DFT results

SevenNet-0 (machine-learned potential) gives NbTi2Se6 [C2/m] (remark: doubtful: it includes the strain energy of another functional's geometry) an enthalpy of formation of -1.0 eV atom⁻¹.

DFT (LDA) gives Ti4CdAg [Pmmn] (remark: doubtful: it includes the strain energy of another functional's geometry) an enthalpy of formation of -0.1 eV atom⁻¹.